DFT results

Task: estimate the Boltzmann equation in r²SCAN result for double perovskite NaCa2IO6.
Answer: coherence fraction κ_C/(κ_P + κ_C) at 300 K from r2SCAN BTE calculations 16 %, average lattice thermal conductivity at 300 K (r2SCAN) 2.62 W/(m·K), lattice thermal conductivity anisotropy ratio κ_max/κ_min at 300 K (BTE, r2SCAN) 1.18, lowest principal lattice thermal conductivity at 300 K from the phonon Boltzmann equation with r2SCAN force constants 2.36 W/(m·K) and average relative linewidth ⟨Γ/ω⟩ at 300 K from the r2SCAN phonon Boltzmann equation 3.1 %

Task: estimate the Boltzmann equation in r²SCAN result for Ho2O2(CN2) (P-3m1).
Answer: coherence fraction κ_C/(κ_P + κ_C) at 300 K from r2SCAN BTE calculations 2 %, average lattice thermal conductivity at 300 K (r2SCAN) 9.03 W/(m·K), lattice thermal conductivity anisotropy ratio κ_max/κ_min at 300 K (BTE, r2SCAN) 1.87, lowest principal lattice thermal conductivity at 300 K from the phonon Boltzmann equation with r2SCAN force constants 5.71 W/(m·K) and mean phonon Γ/ω (r2SCAN, 300 K) 1.8 %

Q: What does Boltzmann equation in r²SCAN give for CaAs2O6 (P-31m)?
A: The coherence fraction κ_C/(κ_P + κ_C) at 300 K from r2SCAN BTE calculations is 2 %, the average lattice thermal conductivity at 300 K (r2SCAN) is 17.1 W/(m·K), the lattice thermal conductivity anisotropy ratio κ_max/κ_min at 300 K (BTE, r2SCAN) is 2.79, the lowest principal lattice thermal conductivity at 300 K from the phonon Boltzmann equation with r2SCAN force constants is 7.80 W/(m·K) and the average relative linewidth ⟨Γ/ω⟩ at 300 K from the r2SCAN phonon Boltzmann equation is 0.9 %.

Task: estimate the r²SCAN result for ScIn(PO4)2 (I-4m2).
Answer: coherence fraction κ_C/(κ_P + κ_C) at 300 K from r2SCAN BTE calculations 4 %, lattice thermal conductivity anisotropy ratio κ_max/κ_min at 300 K (BTE, r2SCAN) 1.26, lowest principal lattice thermal conductivity at 300 K from the phonon Boltzmann equation with r2SCAN force constants 8.75 W/(m·K), average relative linewidth ⟨Γ/ω⟩ at 300 K from the r2SCAN phonon Boltzmann equation 1.4 %, r2SCAN-BTE phonon thermal conductivity at 300 K, maximised over all directions 11.00 W/(m·K) and phonon mean-free-path at a normalised accumulated thermal conductivity of 0.5 at 300 K (Peierls–Boltzmann equation, r²SCAN) 29.9 nm

Q: What does r²SCAN give for pyrite-type zinc peroxide?
A: The coherence fraction κ_C/(κ_P + κ_C) at 300 K from r2SCAN BTE calculations is 3 %, the lattice thermal conductivity anisotropy ratio κ_max/κ_min at 300 K (BTE, r2SCAN) is 1.00, the lowest principal lattice thermal conductivity at 300 K from the phonon Boltzmann equation with r2SCAN force constants is 12.86 W/(m·K), the mean phonon Γ/ω (r2SCAN, 300 K) is 2.3 %, the r2SCAN-BTE phonon thermal conductivity at 300 K, maximised over all directions is 12.86 W/(m·K) and the phonon mean-free-path at a normalised accumulated thermal conductivity of 0.5 at 300 K (Peierls–Boltzmann equation, r²SCAN) is 51.8 nm.

Q: What does r²SCAN give for K2NiF4-type Rb2MgF4?
A: The coherence fraction κ_C/(κ_P + κ_C) at 300 K from r2SCAN BTE calculations is 7 %, the lattice thermal conductivity anisotropy ratio κ_max/κ_min at 300 K (BTE, r2SCAN) is 1.80, the lowest principal lattice thermal conductivity at 300 K from the phonon Boltzmann equation with r2SCAN force constants is 2.25 W/(m·K), the average relative linewidth ⟨Γ/ω⟩ at 300 K from the r2SCAN phonon Boltzmann equation is 3.3 %, the r2SCAN-BTE phonon thermal conductivity at 300 K, maximised over all directions is 4.04 W/(m·K) and the phonon mean-free-path at a normalised accumulated thermal conductivity of 0.5 at 300 K (Peierls–Boltzmann equation, r²SCAN) is 20.7 nm.

Task: estimate the r²SCAN result for BaY2PdO5 (P4/mbm).
Answer: coherence fraction κ_C/(κ_P + κ_C) at 300 K from r2SCAN BTE calculations 16 %, r2SCAN anisotropy ratio (max/min) of the lattice thermal conductivity κ_L at 300 K 1.3, lowest directional κ_L at 300 K (r2SCAN) 2.88 W/(m·K), mean phonon Γ/ω (r2SCAN, 300 K) 3.2 %, r2SCAN-BTE phonon thermal conductivity at 300 K, maximised over all directions 3.87 W/(m·K) and phonon mean-free-path at a normalised accumulated thermal conductivity of 0.5 at 300 K (Peierls–Boltzmann equation, r²SCAN) 9.1 nm

Q: What does r²SCAN give for SrAu2O4 (I41/a)?
A: The coherence fraction κ_C/(κ_P + κ_C) at 300 K from r2SCAN BTE calculations is 1 %, the lattice thermal conductivity anisotropy ratio κ_max/κ_min at 300 K (BTE, r2SCAN) is 1.23, the lowest principal lattice thermal conductivity at 300 K from the phonon Boltzmann equation with r2SCAN force constants is 13.65 W/(m·K), the mean phonon Γ/ω (r2SCAN, 300 K) is 0.9 %, the r2SCAN-BTE phonon thermal conductivity at 300 K, maximised over all directions is 16.79 W/(m·K) and the phonon mean-free-path at a normalised accumulated thermal conductivity of 0.5 at 300 K (Peierls–Boltzmann equation, r²SCAN) is 83.0 nm.

Task: estimate the r²SCAN result for La4O4Se3 (Amm2).
Answer: coherence fraction κ_C/(κ_P + κ_C) at 300 K from r2SCAN BTE calculations 5 %, lattice thermal conductivity anisotropy ratio κ_max/κ_min at 300 K (BTE, r2SCAN) 2.15, lowest principal lattice thermal conductivity at 300 K from the phonon Boltzmann equation with r2SCAN force constants 2.76 W/(m·K), average relative linewidth ⟨Γ/ω⟩ at 300 K from the r2SCAN phonon Boltzmann equation 1.8 %, r2SCAN-BTE phonon thermal conductivity at 300 K, maximised over all directions 5.94 W/(m·K) and phonon mean-free-path at a normalised accumulated thermal conductivity of 0.5 at 300 K (Peierls–Boltzmann equation, r²SCAN) 25.6 nm

Q: What does r²SCAN give for Cu6TaVSe8 (P-4m2)?
A: The coherence fraction κ_C/(κ_P + κ_C) at 300 K from r2SCAN BTE calculations is 1 %, the r2SCAN anisotropy ratio (max/min) of the lattice thermal conductivity κ_L at 300 K is 1.0, the lowest directional κ_L at 300 K (r2SCAN) is 5.17 W/(m·K), the mean phonon Γ/ω (r2SCAN, 300 K) is 2.1 %, the r2SCAN-BTE phonon thermal conductivity at 300 K, maximised over all directions is 5.41 W/(m·K) and the phonon mean-free-path at a normalised accumulated thermal conductivity of 0.5 at 300 K (Peierls–Boltzmann equation, r²SCAN) is 132.2 nm.